Computed values

With hybrid DFT (HSE06), we obtain for the Au(Zr) defect in monoclinic zirconium oxide (space group P21/c) (charge +2, spin 1/2, about C1 symmetry, nucleus: Au with 6 O at 1.96 to 2.07 Å, part of the defect, 2.89 Å from the atom with the most spin) (remark: transition-metal guests' couplings missed their lab check) a ¹⁹⁷Au hyperfine A-tensor eigenvalue closest to zero of -2.55 MHz, an A(¹⁹⁷Au) principal value (second largest in magnitude) of -2.74 MHz, an A(¹⁹⁷Au) principal value (largest in magnitude) of -2.93 MHz and a ¹⁹⁷Au isotropic hyperfine constant, core-polarization contribution of 0.14 MHz.